Calculated properties

tetragonal CsHgNaTe2 (I-4m2)
functional: WC
lowest optical-branch frequency at the BZ center (negative for an imaginary mode): 48.24 cm-1

LuO4Y, film with its surfaces parallel to the (010) planes, about 7 Å thick (on the ordered crystal's own axes)
functional: DFT (PBEsol)
ionization energy: 4.2 eV

orthorhombic HMgN (Ama2), (1 1 0) face, 3.5 Å film
functional: mBEEF
E_surf: 0.9 J m⁻²

thortveitite-type O7Si2Y2
functional: OFR2
computed widest gap in the density of states around EF: 4.866 eV
computed energy of the lowest unoccupied state relative to the highest occupied state: 4.866 eV

FGeSr, film with its surfaces parallel to the (11-20) planes, about 8 Å thick (on the ordered crystal's own axes), with Pb for the outermost Ge
functional: r2SCAN meta-GGA
electron affinity (EA): 3.1 eV

hexagonal AsFeMn (P-62m), (10-10) face, 16.1 Å film
functional: r2SCAN+rVV10
magnetic moment per atom: 1.7 Bohr magnetons per atom

monoclinic Ge2Lu2O7 (C2/m), S on the O site (site 3 of 3), 1 in 21
functional: r2SCAN+D3(BJ)-ATM
remark: doubtful: it includes the strain energy of another functional's geometry
energy of substitution: 3.0 eV

tetragonal CuSTl (P4/nmm), nanosheet, 2 layers
functional: HSEsol
computed direct gap Eg,dir: 1.485 eV

tetragonal PtRh2Ru (I4/mmm), (1 0 0) face, 3.8 Å film
functional: r2SCAN meta-GGA
electronic density of states near the Fermi level (within about 0.2 eV): 1.786 states/eV per atom

Ag2AlMn2S6, film with its surfaces parallel to the (010) planes, about 10 Å thick (on the ordered crystal's own axes)
functional: HSE06 hybrid DFT
remark: doubtful: the cells may be in different spin or electronic states, so their differences needn't come from the stated change
electron affinity (EA): 5.3 eV

CoNi4Cu3 (P3m1)
functional: SevenNet-0 (machine-learned potential)
volume per atom: 11 Å^3/atom

tetragonal MnPd8 (I4/mmm)
functional: r2SCAN meta-GGA
electronic density of states near the Fermi level (within about 0.2 eV): 0.879 states/eV per atom
spin polarization near EF: -21.81 %
largest atomic spin magnetic moment: 4.114 μ_B

TaRu6Ga5 (Cmmm), (010) surface, 6.4 Å film
functional: DFT (PBEsol)
E_vac − EF: 4.7 eV

monoclinic CN5Nb5W (Cm), neutral vacancy on the N sublattice (site 2 of 5), 36-atom cell, from the pure elements
functional: r2SCAN meta-GGA
formation energy: 3.2 eV

trigonal Al3As2GaN2 (P3m1), Si on the As site (next to 4 Al), 1 in 8
functional: HSE06 hybrid DFT
electronic density of states near the Fermi level (within about 0.4 eV): 0.096 states/eV per atom

tetragonal GeSiTi4 (P4/mcc), (1 0 1) face, 5.8 Å film
functional: r2SCAN meta-GGA
E_surf: 2.1 J m⁻²

tetragonal Al5Co2CuRu2 (P4/mmm), (1 0 1) face, 11.6 Å film
functional: r2SCAN+rVV10
E_vac − EF: 4.0 eV

monoclinic Al2AsIn3Sb4 (C2), (1 0 0) face, 5.0 Å film
functional: HSE06 hybrid DFT
computed band-gap energy: 1.3 eV

tetragonal AsHf4Ir (P4/mcc), Ga on the As site, 1 in 4
functional: r2SCAN meta-GGA
electronic density of states near the Fermi level (within about 0.4 eV): 0.859 states/eV per atom

Mo2IrCo (P4/mmm), (110) surface, 7.6 Å film
functional: DFT-LDA
remark: doubtful: it includes the strain energy of another functional's geometry
E_surf: 3.4 J m⁻²

tetragonal CHf2N2Nb (I4mm), (1 1 0) face, 11.2 Å film
functional: rev-vdW-DF2
E_vac − EF: 3.1 eV

triclinic Mo3Nb3W2 (P-1)
functional: HSE06 hybrid DFT
remark: doubtful: it includes the strain energy of another functional's geometry
E_f: -0.1 eV per atom

Hf3Rh2NiInAl2 (Cm), neutral Al-on-Rh antisite, 27-atom cell
functional: r2SCAN+rVV10
electronic density of states near the Fermi level (within about 0.4 eV): 0.368 states/eV per atom

cubic Mg2O4V (Fd-3m), Fe on the vanadium site, 1 in 4
functional: optB88-vdW
electronic density of states near the Fermi level (within about 0.4 eV): 0.368 states/eV per atom
spin polarization near EF: 45.69 %
net magnetic moment of the simulation cell (spin only): 7.053 μ_B
largest atomic spin magnetic moment: 3.891 μ_B